| crystal | method | remark | result |
|---|---|---|---|
| a single Ir adatom on monolayer WS2 | HSE06//r²SCAN+rVV10 | the same calculation in r2SCAN+rVV10 missed its lab check on barriers | lowest hopping diffusion barrier 0.934 eV |
| a single Ni adatom on Ag(111) under 1.5% of biaxial tension | RPBE | not checked against measurements | lowest hopping diffusion barrier 0.049 eV |
| one Ta adatom on strained Ti(0001) (ε$_{xx}$ = ε$_{yy}$ = +3%) | r²SCAN+rVV10 | not checked against measurements; functionals disagree on its spin | lowest hopping diffusion barrier 0.043 eV |
| a single Si adatom on Pd(111) | RPBE | the same calculation in r2SCAN+rVV10 missed its lab check on barriers; the slab's magnetism may be an artefact | lowest hopping diffusion barrier 0.219 eV |
| individual nitrogen adatom on the surface of monolayer 1T-HfS$_{2}$ | GGA-PBEsol | the same calculation in r2SCAN+rVV10 missed its lab check on barriers; the adatom is metastable, as it's lower once it enters or rearranges the surface; it may sink or react before it hops | lowest hopping diffusion barrier 1.307 eV |
| single Cr adatom on the Al(100) surface | GGA-PBEsol | the same calculation in r2SCAN+rVV10 missed its lab check on barriers | lowest hopping diffusion barrier 0.767 eV; adatom–surface atom exchange barrier, E$_{ex}$ 0.139 eV |
| isolated Ag adatom on hydroxylated α-Al$_{2}$O$_{3}$(0001) with 15.3 bridging OH per nm² | rev-vdW-DF2 | the same calculation in r2SCAN+rVV10 missed its lab check on barriers | lowest hopping diffusion barrier 0.203 eV; hopping barrier in the direction with the second-lowest diffusion barrier 0.280 eV |
| one W atom adsorbed on θ-TaN(0001) with NH occupying every site of the next N layer | r²SCAN+rVV10 | this method missed its lab check on barriers; the adatom is metastable, as it's lower once it enters or rearranges the surface; it may sink or react before it hops; it has partly or wholly broken a bond of the surface; the slab's magnetism may be an artefact; an idealized termination | lowest hopping diffusion barrier 2.093 eV |
| single Ge adatom on clean ZrN(100) | RPBE | the same calculation in r2SCAN+rVV10 missed its lab check on barriers; the program warned about an electronic state | lowest hopping diffusion barrier 1.403 eV |
| a single Os adatom on Au(111) | RPBE | the same calculation in r2SCAN+rVV10 missed its lab check on barriers | lowest hopping diffusion barrier 0.092 eV; adatom–surface atom exchange barrier, E$_{ex}$ 0.309 eV |
| single Hf adatom on clean AlN(10-10) | r²SCAN+rVV10 | this method missed its lab check on barriers; the adatom is metastable, as it's lower once it enters or rearranges the surface; assumes that the spin changes freely along the path | lowest hopping diffusion barrier 1.077 eV; hopping barrier in the direction with the second-lowest diffusion barrier 3.311 eV |
| individual germanium adatom on the surface of monolayer 1T-PtSe$_{2}$ | r²SCAN+rVV10 | this method missed its lab check on barriers; the program warned about an electronic state | lowest hopping diffusion barrier 0.699 eV |
| a single Cu adatom on bare C54-TiSi2(001) | rev-vdW-DF2 | the same calculation in r2SCAN+rVV10 missed its lab check on barriers; the adatom is only metastable, as it can enter the surface; the adatom is metastable, as it's lower once it enters or rearranges the surface; it may sink or react before it hops; the thin slab distorts; the surface is metastable, as it has a lower form | lowest hopping diffusion barrier 0.741 eV; hopping barrier in the direction with the second-lowest diffusion barrier 0.915 eV |
| single Cl adatom on the Ta(100) surface | r²SCAN+rVV10 | this method missed its lab check on barriers | lowest hopping diffusion barrier 0.221 eV |
| a single C adatom on Rh(111) | RPBE | the same calculation in r2SCAN+rVV10 missed its lab check on barriers | lowest hopping diffusion barrier 0.671 eV |
| individual phosphorus adatom on the surface of monolayer 1T-ZrS$_{2}$ | GGA-PBEsol | the same calculation in r2SCAN+rVV10 missed its lab check on barriers | lowest hopping diffusion barrier 0.399 eV |